Calculated properties

cesium hydride (CsH) (space group P63/mmc, hexagonal) / HSE06+BSE / Eb^exc of the direct-exciton ground state: 0.569 eV / lowest dipole-allowed exciton energy: 2.512 eV
LiSb3O4Cl2 (space group Amm2, orthorhombic), under biaxial strain of +3% in the (100) plane / vdW-DF3-opt2 / mean atomic volume: 17.4 Å³ per atom
barium copper sulfide (BaCu2S2) (space group P-3m1, trigonal) / PET-OMAD-S (machine-learned potential) / heat of formation: -0.92 eV per atom
ordered InP0.6As0.4 (space group Cm, monoclinic), at 2 GPa / GGA-PBEsol / mean atomic volume: 25.7 Å³ per atom
LaRuNi (space group Imma) / HSE / theoretical VBM–CBM gap: 0.00 eV
Fe2Ni2Ga (space group R-3m), on the lattice of Fe2Ni2Al / HSE12s / total magnetic moment per atom: 1.68 μB per atom
SrNiZnAl2 intermetallic (space group I4mm, tetragonal) / rVV10+U / electronic density of states near the Fermi level (within about 0.2 eV): 0.625 states/eV per atom
AuCd5 intermetallic (space group P-62m, hexagonal) / r²SCAN / crystallographic density Dx: 10.44 g/cm^3 / average nearest-neighbour interatomic distance: 2.987 Å / lattice parameter a: 5.383 Å / c-axis lattice parameter: 4.812 Å / ⟨d⟩ from the Cd site to its 12 NNs: 3.058 Å
AgHSe (space group Aem2, orthorhombic), under biaxial strain of +3% in the (100) plane / optB88-vdW (remark: without LO-TO splitting) / top zone-centre optical mode: 2235 1/cm
Ti4PtCu intermetallic (space group P4/mmm, tetragonal), in the Ti4PtAg lattice / r²SCAN / lowest Γ-point phonon frequency excluding acoustic modes (imaginary reported as negative): 80.40 1/cm
yttrium silver phosphide (YAg3P) (space group P4mm, tetragonal) / mBEEF / heat of formation: -0.43 eV per atom
CaYPt2 intermetallic (space group Amm2, orthorhombic) / PET-MAD-S 1.6 (machine-learned potential) / lowest Γ-point phonon frequency excluding acoustic modes (imaginary reported as negative): 75.89 1/cm